Simulation summary

## Mn6AuGaC2 (P4/mmm), +1% biaxial strain in the (100) plane
DFT-r2SCAN results
DOS at the Fermi level: 0.463 states/eV per atom
spin polarization near the Fermi level: -8.35 %
maximum local spin moment: 3.070 μB

## InBi (Pmmn, orthorhombic)
RPBE+D3 results
DOS at the Fermi level: 0.453 states/eV per atom

## AlW$_{3}$ (Fm$\bar{3}$m, cubic)
DFT-r2SCAN results
DOS at the Fermi level: 0.797 states/eV per atom
Fermi velocity averaged over the Fermi surface: 4.616 10⁵ m/s

## rock-salt TaC (Fm-3m), -1.5% uniaxial strain along [111]
DFT (LDA) results
DOS at the Fermi level: 0.320 states/eV per atom
Fermi velocity averaged over the Fermi surface: 9.456 10⁵ m/s

## Pt (Fm-3m)
DFT (LDA) results
DOS at the Fermi level: 1.890 states/eV per atom
Fermi velocity averaged over the Fermi surface: 4.378 10⁵ m/s

## WGeSi (I4mm, tetragonal)
DFT-PBE results
DOS at the Fermi level: 0.143 states/eV per atom

## TiV$_{3}$O$_{6}$ (R3, rhombohedral), under biaxial strain of +0.5% in the (0001) plane
DFT-r2SCAN results
DOS at the Fermi level: 0.658 states/eV per atom
spin polarization near the Fermi level: 0.43 %
maximum local spin moment: 1.555 μB

## NbMoSe$_{4}$ (P$\bar{6}$m2, hexagonal), pressurized to 6 GPa
DFT-PBE results
DOS at the Fermi level: 0.436 states/eV per atom

## CuO (Fm-3m)
WC results
DOS at the Fermi level: 0.710 states/eV per atom
Fermi velocity averaged over the Fermi surface: 4.764 10⁵ m/s

## ordered NiGe$_{0.5}$Si$_{0.5}$ (P2$_{1}$/m, monoclinic), pressurized to 8 GPa
DFT (LDA) results
DOS at the Fermi level: 0.246 states/eV per atom

## WVS2Te2 (P3m1)
DFT (LDA) results
DOS at the Fermi level: 0.364 states/eV per atom
spin polarization near the Fermi level: -52.88 %
maximum local spin moment: 0.567 μB

## RuSi2 (Fm-3m), on the lattice of NiSi2
WC results
DOS at the Fermi level: 0.709 states/eV per atom
Fermi velocity averaged over the Fermi surface: 5.710 10⁵ m/s

## HfNbN$_{2}$ (P3m1, trigonal)
DFT-r2SCAN results
DOS at the Fermi level: 0.697 states/eV per atom
Fermi velocity averaged over the Fermi surface: 2.731 10⁵ m/s

## Mg$_{3}$Ag (P6$_{3}$/mmc, hexagonal)
DFT-PBE results
remark: doubtful: the k-mesh, or the interpolation on it, may be too coarse
DOS at the Fermi level: 0.278 states/eV per atom

## NaAu2 (Fd-3m), -1% biaxial strain in the (001) plane
DFT-r2SCAN results
DOS at the Fermi level: 0.225 states/eV per atom
E$_{strain}$: 1.252 meV atom⁻¹
avg. in-plane stress (+ = tension): -1.022 GPa

## hcp Al (P6$_{3}$/mmc, hexagonal)
SCAN results
DOS at the Fermi level: 0.407 states/eV per atom
ΔE vs. FCC: 25.12 meV atom⁻¹